Calculated properties

crystal & space group & system & theory & remark & result \\
\hline
Sr4Mn3O10 & Cmce & - & r²SCAN+U & - & shear modulus 61 GPa; Young's modulus 156 GPa \\
ThTa2O7 & Imma & (110) surface & r²SCAN+rVV10 & may be polar & surface energy 2.28 J/m2 \\